Computed values

Ag$_2$PtRhBa$_6$ in P2$_1$/c / r2SCAN meta-GGA / n(Ag 4d) per atom summed over filled states 9.9 / occupied Ag 4d band centre relative to E$_F$ -4.80 eV
Y$_3$BC$_3$ in Cmcm / r2SCAN meta-GGA / electric field gradient V$_{zz}$ at B -3.25 ×10²¹ V/m² / boron electric field gradient (EFG) asymmetry parameter 0.06 / magnitude of the B quadrupole coupling constant 3.19 MHz / highest B NQR frequency 1.59 MHz
IrCoCaP$_2$ in I-4m2 / r2SCAN meta-GGA / Ca 3d PDOS at E$_F$ (states/eV/Ca atom) 0.24 / Co 3d PDOS at E$_F$ (states/eV/Co atom) 0.52 / Ir 5d PDOS at E$_F$ (states/eV/Ir atom) 0.31 / P 3p PDOS at E$_F$ (states/eV/P atom) 0.18
FeCoCs$_2$S$_4$ in Fddd / r²SCAN+rVV10 / ΔH$_f$ -0.97 eV atom⁻¹